r²SCAN predicts that the recoil ejection of SiH from the surface of H-saturated 4H-SiC(0001) in which each topmost Si carries one H (kick 25° from the outward normal at a random open azimuth to the group SiH as a whole, which has 3 Si-C bonds to the surface and whose Si lies 1.49 Å below the highest atom, 0.98 nm² cell at 0 K) (remark: Bader's method divides the host's own bonds unreliably) has a Bader charge on the kicked Si atom before the kick of 2.69 e and a mean partial charge from Bader analysis on the carbon attached to it before momentum transfer of -2.73 e.